DFT results

Calculations on the potassium copper tantalum selenide KCu2TaSe4 in No. 40 (-1% (010) biaxial strain) with PBEsol yield a calculated band gap of 1.52 eV.